Simulation summary

DFT-PBE gives Ba2TiRuO6 in Fm-3m (started as Fm-3m) a formation enthalpy of -2.44 eV/atom.
DFT (r2SCAN) predicts that Bi5Sb3 in R3m (at 3 GPa) has a cell volume per atom of 32.3 A^3/atom.
DFT-PBEsol gives AlB$_{2}$N$_{3}$ in P6$_{3}$/mmc a mean density of states in a window of roughly ±0.4 eV centred on E$_{F}$ of 0.380 states/eV per atom.
DFT-PBEsol predicts that TaSiC$_{2}$ in P6$_{3}$mc has a cell volume per atom of 12.2 A^3/atom.